Calculations on a Zn atom (bonded to 4 O; 4.00 Å from the defect) at an O vacancy holding one H (charge +1; as H on metal; the missing O was bonded to 1 In, 1 Ga and 1 Zn; nearest metals Ga at 1.7 Å, Zn at 2.0 Å, In at 2.3 Å, Ga at 2.8 Å and Ga at 3.3 Å) in reduced-density amorphous InGaZnO4 (ρ = 5.53 g cm⁻³) with r2SCAN (remark: not checked against measurements; a learned potential made the glass; includes a lasting rearrangement of the glass; without the cell's charged background, about 0.2 eV higher per unit of positive charge; with the core hole its sign may differ) yield a Zn 1s XPS binding energy shift (initial-state approximation) referenced to the mean of all Zn sites in the defect-free film of 0.42 eV and a Zn 1s BE shift (initial state only, same atom, defective minus pristine) of 0.17 eV.